DFT results

Q: What does SevenNet-0 (machine-learned potential) give for Hf5Al2C3 (hafnium aluminum carbide) (space group R-3m, #166)?
A: The softest optical mode frequency at q = 0 (negative if unstable) is 33.48 cm⁻¹.

Q: What does DFT (PBE) give for indium(III) antimonide (+1% biaxial strain parallel to (111))?
A: The softest optical mode frequency at q = 0 (negative if unstable) is 161.0 cm⁻¹.

Task: estimate the PET-OMat-S (machine-learned potential) result for NiPdSi (nickel palladium silicide) (space group F-43m, #216) (lattice fixed to that of PtPdSi).
Answer: softest optical mode frequency at q = 0 (negative if unstable) 159.8 cm⁻¹

Q: What does DFT (PBEsol) give for Al2NP (space group P3m1) (+2.4% biaxial strain in the (0001) plane, other dimensions held)?
A: The softest optical mode frequency at q = 0 (negative if unstable) is 147.4 cm⁻¹.

Task: estimate the PET-OMat-S (machine-learned potential) result for ZrTi3Si4 (zirconium titanium silicide) (space group Pm, #6).
Answer: softest optical mode frequency at q = 0 (negative if unstable) 159.1 cm⁻¹

Q: What does DFT (PBEsol) give for ZnSnN2 (space group R3m)?
A: The softest optical mode frequency at q = 0 (negative if unstable) is 91.63 cm⁻¹.

Q: What does PET-OMAD-S (machine-learned potential) give for Na2SnPbI6 (sodium tin lead iodide) (space group P4/mmm, #123) (pressure: 1.5 GPa)?
A: The softest optical mode frequency at q = 0 (negative if unstable) is -84.67 cm⁻¹.

Task: estimate the SevenNet-l3i5+D3(BJ) (machine-learned potential) result for Pb2HgI6 (lead mercury iodide) (space group P3m1, #156).
Answer: softest optical mode frequency at q = 0 (negative if unstable) 10.09 cm⁻¹

Q: What does DFT (PBEsol) give for Al2PAs (space group R3m, #160) (-1% biaxial strain parallel to (0001))?
A: The softest optical mode frequency at q = 0 (negative if unstable) is 84.15 cm⁻¹ and the direction-averaged optical dielectric constant is 8.868.

Task: estimate the MACE-MPA-0 (machine-learned potential) result for AuPdIn8 intermetallic (space group C222, #21).
Answer: softest optical mode frequency at q = 0 (negative if unstable) 35.15 cm⁻¹

Q: What does DFT (PBE) give for TiWAl6 intermetallic (space group P4/mmm, #123)?
A: The softest optical mode frequency at q = 0 (negative if unstable) is 128.0 cm⁻¹.

Q: What does DFT (PBE) give for Mg2TlAl intermetallic (space group F-43m, #216)?
A: The softest optical mode frequency at q = 0 (negative if unstable) is 100.4 cm⁻¹.

Task: estimate the PET-OMAD-S (machine-learned potential) result for W2MoSi6 (tungsten molybdenum silicide) (space group C222, #21) (-2% biaxial strain parallel to (010)).
Answer: softest optical mode frequency at q = 0 (negative if unstable) 148.5 cm⁻¹

Q: What does MACE-MPA-0 (machine-learned potential) give for Na2MgCd intermetallic (space group P63/mmc, #194)?
A: The softest optical mode frequency at q = 0 (negative if unstable) is 42.90 cm⁻¹.

Task: estimate the CHGNet 0.3.0 (machine-learned potential) result for HfZr2VO8 (space group Amm2).
Answer: softest optical mode frequency at q = 0 (negative if unstable) -197.1 cm⁻¹

Task: estimate the SevenNet-0 (machine-learned potential) result for Ca2MnFeSi2 (space group P-4m2).
Answer: softest optical mode frequency at q = 0 (negative if unstable) 135.5 cm⁻¹

Task: estimate the DFT (PBEsol) result for Zn2SSe (space group P3m1, #156) (uniaxial strain ∥ [0001]: -0.75%).
Answer: softest optical mode frequency at q = 0 (negative if unstable) 55.65 cm⁻¹, direction-averaged optical dielectric constant 6.590 and orientationally averaged refractive index in the long-wavelength limit 2.567

Q: What does r2SCAN+rVV10 give for MoCrS4 (molybdenum chromium sulfide) (space group P-6m2, #187) (+1.2% biaxial strain parallel to (0001))?
A: The softest optical mode frequency at q = 0 (negative if unstable) is 32.28 cm⁻¹.

Task: estimate the SevenNet-l3i5 (machine-learned potential) result for PtNiSi (space group P63/mmc).
Answer: softest optical mode frequency at q = 0 (negative if unstable) -155.3 cm⁻¹

Task: estimate the DFT (PBE) result for TaNb3Sb4 (tantalum niobium antimonide) (space group Pmm2, #25).
Answer: softest optical mode frequency at q = 0 (negative if unstable) 50.29 cm⁻¹

Q: What does MACE-MPA-0 (machine-learned potential) give for In6NP2As3 (space group P3m1, #156)?
A: The softest optical mode frequency at q = 0 (negative if unstable) is 28.47 cm⁻¹.

Q: What does DFT (PBE) give for Zn2SnGeO6 (space group R3)?
A: The softest optical mode frequency at q = 0 (negative if unstable) is 107.1 cm⁻¹.

Q: What does r2SCAN meta-GGA give for PtHg2 intermetallic (space group P4/mmm, #123) (uniaxial strain ∥ [110]: +1.5%)?
A: The softest optical mode frequency at q = 0 (negative if unstable) is 50.17 cm⁻¹.

Q: What does EAM (force field) give for CoCu3 intermetallic (space group Pm-3m, #221)?
A: The softest optical mode frequency at q = 0 (negative if unstable) is 178.8 cm⁻¹.